At the HSE06-D3(BJ)//r2SCAN+rVV10 with a CCSD(T) cluster correction level, the reaction SiH3CH3(g) → SiH2CH3* + H* (dissociative adsorption) at two bonded surface atoms (bare Si and bare Si) on otherwise hydrogen-terminated Si(110) surface (in-plane supercell area 1.25 nm²) (remark: r2SCAN+rVV10 missed its lab check on barriers) shows an activation energy from the adsorbed state of 0.47 eV, a ΔETS with reactants at infinite separation as reference of 0.01 eV, a reverse barrier of 2.42 eV and an energetic span δE, max(Ej − Ei) with state j after state i of 0.47 eV.